Calculated properties

Crystal  Functional  Remark  Energy required to break the bond at T = 0 K [eV]
the gas-phase dissociation ScCl2(OiPr) → ScCl(OiPr) + Cl  PBE0-D3(BJ)//ωB97X-D3(BJ)  not checked against measurements  5.20
gas-phase bond fission of AlFI yielding AlI + F  B2GP-PLYP-D3(BJ)//ωB97X-D3(BJ)  not checked against measurements  4.70